the aqueous conversion of [CuF2(H2O)4]⁺ (octahedral, triplet) to [CuF2(H2O)3]⁺ (square pyramidal, singlet) (atom balance closed with H2O(liq)) was studied in PBE0-D3(BJ)/SMD//B3LYP-D4 with no outer waters (remark: not checked against measurements), where its standard Gibbs energy change at 25 °C equals 45.4 kJ/mol.
Within r2SCAN-D4//ωB97X-D3(BJ), the gas-phase abstraction Sn(CH3)4 + O → Sn(CH2)(CH3)3 + OH is found to have a reaction enthalpy at 298 K of -24.9 kJ/mol.
An O atom (bonded to 3 Ga at 1.84 to 1.98 Å) in amorphous In-Ga oxide (In:Ga = 1:2) (defect-free, quenched sample 4) was studied in HSE06 on r2SCAN geometries (remark: such values missed their lab check; a learned potential made the glass), where its quadrupole coupling C_Q of ¹⁷O equals 6.01 MHz.
the product complex of the gas-phase protolysis Ni(EtCp)2 + CH3OH → Ni(CH3O)(EtCp) + EtCpH (triplet; EtCpH: 1-ethylcyclopentadiene) was studied in ωB97X-D3(BJ), where its Ni-C distance (bond that the reaction breaks) equals 2.49 Å, its Ni-C Mayer bond order (bond that the reaction breaks) equals 0.40, its H-O distance (bond that the reaction breaks) equals 4.59 Å, its H-O Mayer bond order (bond that the reaction breaks) equals 0.00, its Ni-O distance (bond that the reaction forms) equals 1.81 Å and its Ni-O Mayer bond order (bond that the reaction forms) equals 0.89.
An N atom (bonded to 2 C and Si) of intact adsorbed SiMe2(NMe2)2 on HfO2(001) (monoclinic, clean surface) (adsorption density 0.95 nm⁻²) was studied in r2SCAN ΔSCF on r2SCAN+rVV10 geometries (remark: its lab check passed, but had no case like this; the surface is metastable, as it has a lower form; a bond of the surface opens), where its core-level N 1s binding energy (from the vacuum level of the adsorbate-free surface, calibrated to one measured line) equals 404.11 eV.
An ordered monolayer of the amine C10H6F17N (R-NH2 → RNH2*, R = 1H,1H,2H,2H-perfluorodecyl) on bare WC(0001), ending in W (2.73 molecules per nm², 1 per cell) was studied in rev-vdW-DF2 (remark: this kind of calculation missed its lab check), where its monolayer thickness (from the uncoated surface's top atom to the molecules', not counting H) equals 11.4 Å.
NbAl3 (I4/mmm) (TiAl3-type (D022) structure, pulled in tension along [100] under a constant hydrostatic pressure of 8 GPa, other stresses allowed to relax, with stress and strain zeroed at the pressurized state) was studied in RPBE, where its true tensile stress (at 1% tensile strain) equals 2.28 GPa, its true tensile stress (at 2.5% tensile strain) equals 5.63 GPa, its true tensile stress (at 5% tensile strain) equals 11.0 GPa, its true tensile stress (at 7.5% tensile strain) equals 15.9 GPa, its true tensile stress (at 10% tensile strain) equals 20.1 GPa and its true tensile stress (at 12.5% tensile strain) equals 23.2 GPa.
Within DD-PBE0 on HSE06 geometries, Te on O's site in monoclinic ZrO2 (P21/c) (charge -1, spin 1/2, on the O site with 3 Zr at a mean 2.09 Å, about C1 symmetry, nucleus: Zr with 7 O at 2.04 to 2.30 Å, 3.07 Å from the atom with the most spin) (remark: not checked against measurements) is found to have a quadrupole coupling eQVzz/h of ⁹¹Zr of 4.58 MHz.
The etch step (*Si)(*SiH)SiF2 + HF(g) + HF(g) → (*Si)SiF3 + *SiH2 + HF(g) (HF breaking the Si-Si chain bond, with a second HF as the proton's relay; once the site has reacted with 1 HF) on H/Si(110) at a coverage of one H on every top-layer Si atom (1.25 nm² supercell) was studied in HSE06-D3(BJ)//r2SCAN+rVV10 (remark: its k-points omit Γ, so the gap may be too wide; other bonds change too), where its theoretical gap of the thin slab with its surface states (after the step, with any gaseous product gone) equals 2.45 eV, its highest occupied level of the slab (after the step, with any gaseous product gone, relative to vacuum) equals -5.91 eV and its lowest unoccupied level of the slab (after the step, with any gaseous product gone, relative to vacuum) equals -3.46 eV.
A gain peak (mostly the symmetric C-H stretch of CH3 bonded to C) in the infrared difference spectrum (after less before, reacting groups only, field normal to the surface, 20 cm-1 line width) of the step Ru(EtCp)2 → C14H17Ru* + H* (Ru(EtCp)2 dissociates at a C-H bond of an ethyl's CH3) on Ir(111), with a quarter layer of O in fcc hollows (2×2) (1.0 nm² cell) was studied in r2SCAN+rVV10 (remark: such values missed their lab check in r2SCAN+rVV10; the product may have lower forms), where its harmonic wavenumber equals 3012 cm-1.
Within HSE06 on r2SCAN geometries, an O atom (bonded to 2 In and 2 Ga at 1.89 to 2.28 Å) in amorphous In-Ga oxide (In:Ga = 1:1) (defect-free, quenched sample 8) (remark: such values missed their lab check; a learned potential made the glass) is found to have a quadrupole coupling C_Q of ¹⁷O of -2.84 MHz.
the aqueous cleavage of the In-O bond of In(OH)2(H2O)-OSi(OH)3 (a cluster model of a silicate of In) by HCl (3 further explicit waters, etchant at 1 mol/L, its parts already together, an alternative to the lowest path found, a path on which the metal first binds the new group) was studied in ωB97M-V/C-PCM//B3LYP-D4 (remark: this method missed its lab check; the metal has fewer neighbors than in many solids, so may react far more easily than its film; the metal may hold too few waters; ωB97M-V's barriers on metals are below measured ones; forms with a further bridge, which can be much lower, were left out), where its Gibbs energy barrier at 25 °C (largest rise from the reactants or any minimum reached first) equals 35.5 kJ/mol.
Rh migration by the vacancy mechanism in RhAl (Pm-3m) (self-diffusion) was studied in PBEsol on r2SCAN geometries (remark: not checked against measurements; activation energies built on it missed their lab check), where its migration barrier (in all three dimensions) equals 3.51 eV.
Within rev-vdW-DF2//r2SCAN+rVV10, the etch step *OH + *OH → *O + H2O(g) (H2O forming from OH and a neighbouring OH; once the site has reacted with 2 HF) on bare β-Ga2O3(010) (1.37 nm² cell) (remark: not checked against measurements; a better way to the gas may need less; a higher saddle may lie on the way; the initial surface may have a lower form; the saddle covers only a later part of the step; the surface is metastable, as it has a lower form) is found to have an overall barrier (largest rise from any state to a later one, desorption included) of 2.60 eV.
Within optB88-vdW//rev-vdW-DF2, the reaction Ru(C6H6)(tmm)* → Ru(cyclo[CCHCHCHCHCH])(tmm)* + H* on Ru(0001) precovered with 10.1 O per nm² (1.59 nm² cell, tmm: trimethylenemethane) (remark: the same calculation in rev-vdW-DF2 missed its lab check on clean surfaces' barriers) is found to have an activation barrier from the adsorbed reactant of 1.01 eV and an energy of the transition state less that on the clean surface, both relative to the gas of 0.66 eV.
the reaction intermediate for cleavage of the Sc–N bond in ScF2(H2O)-NHSc(OH)2(H2O) (ScN cluster model) by HF in aqueous solution (3 further explicit waters, etchant at 1 mol/L, a path on which the metal first binds the new group; at this point: with the bond whole and a new group other than water on the metal) was studied in ωB97M-V/SMD//B3LYP-D4, where its Sc-N Wiberg bond order (bond to the leaving group) equals 0.46, its intrinsic atomic orbital charge on the central Sc equals 1.41 e and its intrinsic atomic orbital charge on the leaving N equals -1.00 e.
An O atom (neighbours Ga at 1.85 Å (which has 4 O), Zn at 2.02 Å (4 O), Zn at 2.03 Å (4 O), Zn at 2.20 Å (4 O); 2.89 Å from the defect) at an O vacancy (charge 0; the missing O was bonded to 2 Ga and 1 Zn; nearest metals Ga at 1.5 Å, Ga at 1.6 Å, Zn at 2.0 Å, Zn at 2.7 Å and Zn at 3.6 Å) in gallium zinc oxide (amorphous, 1 Ga per 2 Zn) was studied in r2SCAN with a full core hole (remark: such values missed their lab check; a learned potential made the glass), where its shift of the onset of the O K-edge absorption (relative to the same atom without the defect) equals -0.17 eV and its shift of the centroid of the O K-edge absorption (relative to the same atom without the defect) equals 0.01 eV.
Si on Al's site next to Y on Al's site in wurtzite AlN (P63mc) (charge 0, spin 1/2, about C1 symmetry, nucleus: Al with 4 N at 1.86 to 1.96 Å, 2.97 Å from the atom with the most spin) was studied in DFT-HSE06, where its quadrupole coupling eQVzz/h of ²⁷Al equals 3.86 MHz, its field-gradient asymmetry η equals 0.82, its net spin on the atom (in its Voronoi cell) equals 0.111 electrons, its net s spin on the atom (in its PAW sphere) equals 0.001 electrons, its net p spin on the atom (in its PAW sphere) equals 0.012 electrons and its net d spin on the atom (in its PAW sphere) equals 0.012 electrons.
Within PBEsol on HSE06 geometries, the Cl-Al pair (Cl_C–Al_Si) in 4H-SiC (4H polytype, charge +1, spin 1/2, on the hexagonal site of C and the hexagonal site of Si, about Cs symmetry, nucleus: Cl with 3 Si at 2.24 to 2.48 Å and 1 Al at 2.30 Å, part of the defect, 2.48 Å from the atom with the most spin) is found to have a quadrupole coupling eQVzz/h of ³⁵Cl of 11.4 MHz and a net spin on the atom (in its Voronoi cell) of 0.022 electrons.
Within LAK on r2SCAN geometries, a Zn atom (bonded to 4 O and 1 H; to 4 O without the defect; 1.90 Å from the defect) at interstitial H (charge -1; as H on metal; nearest metals In at 1.8 Å, Zn at 1.9 Å, Ga at 2.7 Å, Zn at 2.8 Å and In at 3.6 Å) in amorphous oxide with a metal composition of In:Ga:Zn = 2:1:2 (remark: such values missed their lab check; a learned potential made the glass; usually not the lowest form at this charge; includes a lasting rearrangement of the glass) is found to have a quadrupole coupling C_Q of ⁶⁷Zn of 29.0 MHz.
gaseous Zn(NEt2)2 (name: bis(diethylamido)zinc) was studied in binary-encounter-Bethe (BEB) theory on Hartree-Fock orbitals with an ωB97M-V threshold (remark: this method missed its lab check), where its peak total electron-impact ionization cross section equals 28.8 Å².
An O atom (of a hydroxyl; neighbours Ga at 1.97 Å (which has 5 O), In at 2.13 Å (4 O), In at 2.60 Å (6 O); H at 0.988 Å; 0.99 Å from the defect) at interstitial H (charge +1; as a hydroxyl; nearest metals Ga at 2.5 Å, In at 2.6 Å, In at 2.9 Å, In at 3.0 Å and In at 3.1 Å) in amorphous In-Ga oxide (In:Ga = 3:1) was studied in LAK ΔSCF on r2SCAN geometries (remark: a learned potential made the glass; without the cell's charged background, about 0.2 eV higher per unit of positive charge), where its core-level O 1s binding-energy shift (relative to its element's mean in the defect-free film) equals 2.12 eV.
gaseous Se(SiH3)2 (name: bis(silyl)selenium) was studied in binary-encounter-Bethe (BEB) theory on G0W0 levels//ωB97X-D3(BJ) (remark: not checked against measurements), where its electron energy at the peak of the ionization cross section equals 58 eV.
InN (P63mc) with O on 1.39% of the N sites (4.5×10²⁰ cm⁻³) (periodic array of neutral dopants, at the undoped r2SCAN lattice, no spin-orbit coupling) was studied in TASK on r2SCAN geometries (remark: not checked against measurements), where its Fermi level above the conduction band edge (undoped host with as many electrons in rigid bands) equals 1.173 eV and its density of states at the Fermi level (undoped host with as many electrons in rigid bands) equals 9.7e+20 per eV per cm³.